Mg2La3Pt2AuIn in Amm2, (010) surface, 19.7 Å film by HISS (remark: doubtful: it includes the strain energy of another functional's geometry) => surface energy 1.16 J/m²
tetragonal Cu2LaP2 in #139, (100) facet, film 3.9 angstroms in thickness by HSE06 (remark: doubtful: it includes the strain energy of another functional's geometry) => surface energy 0.99 J/m²
HgZn4S2Te3 in Cm, (010) surface, 8.3 Å film by HSE06 => surface energy 0.20 J/m²
cubic CaGePt in #198, (001) facet, film 6.4 angstroms in thickness by r2SCAN => surface energy 1.15 J/m²
PdSnS in P213, (001) surface, 6.1 Å film by PBEsol => surface energy 0.73 J/m²
monoclinic Ag3Au4In2 in #12, (100) facet, film 8.8 angstroms in thickness by TM (remark: doubtful: it includes the strain energy of another functional's geometry) => surface energy 1.23 J/m²
hexagonal Cd3SSe2 in #186, (10-10) facet, film 7.3 angstroms in thickness by HSE06 => surface energy 0.29 J/m²
V4ZnC2S in P-6m2, (11-20) surface, 6.0 Å film by PBEsol => surface energy 2.59 J/m²
tetragonal MgRh2W in #123, (110) facet, film 10.1 angstroms in thickness by WC (remark: doubtful: it includes the strain energy of another functional's geometry) => surface energy 2.19 J/m²
tetragonal Al2NiTi in #123, (110) facet, film 10.0 angstroms in thickness by MS1 (remark: doubtful: it includes the strain energy of another functional's geometry) => surface energy 1.91 J/m²
Ti3Rh in Cmcm, (001) surface, 13.1 Å film by r2SCAN => surface energy 2.19 J/m²
tetragonal Hf2N5Zr3 in #139, (110) facet, film 9.1 angstroms in thickness by HSE06 (remark: doubtful: it includes the strain energy of another functional's geometry) => surface energy 1.64 J/m²